Computed values

r2SCAN meta-GGA gives an excess Ir atom in non-crystalline HfSiO₄ (Fermi energy at midgap) (remark: not checked against measurements; a learned potential made the glass) a thermodynamically stable charge state of 1 e.
HSE06 on r2SCAN geometries predicts that substitutional N on the Si site at the interstitial-type Frank partial dislocation in Si (Fd3̄m, cubic) (Burgers vector 1/3⟨111⟩, line along ⟨110⟩, fault plane (111), core structure: 5/7 ring, with every atom fourfold, one defect per 15.4 Å of line) (remark: not checked against measurements) has a thermodynamically stable defect charge state at the core, midgap Fermi level of 0.00 e, a stable q (bulk site, E_F − E_V = E_g/2) of 0.00 e, a core-site defect level (+1/0) above bulk E_v of 0.26 eV, a (+1/0) transition level above the bulk valence band maximum for the defect in bulk material of 0.45 eV and a (0/-1) transition level above the bulk valence band maximum for the defect in bulk material of 0.94 eV.
PBEsol on r2SCAN geometries gives an excess Na atom in non-crystalline ZnSnO₃ (Fermi energy at midgap) (remark: not checked against measurements; a learned potential made the glass) a thermodynamically stable charge state of 1 e.
HSE06 on r2SCAN geometries predicts that As dopant on the Si sublattice at the C core of the 30° Shockley partial on the basal plane in SiC (P6₃mc, hexagonal) (4H polytype, Burgers vector 1/3⟨1-100⟩, line along ⟨11-20⟩, glide plane (0001), core structure: glide set, with its core atoms paired along the line, one defect per 12.3 Å of line) (remark: not checked against measurements) has a thermodynamically stable defect charge state at the core, midgap Fermi level of 1 e, a stable q (bulk site, E_F − E_V = E_g/2) of 1 e and a core-site defect level (+1/-1) above bulk E_v of 1.89 eV.
r2SCAN+rVV10 on r2SCAN geometries gives an excess Zn atom in non-crystalline AlN (Fermi energy at midgap) (remark: not checked against measurements; a learned potential made the glass; no lower charge was tried) a thermodynamically stable charge state of 0.00 e.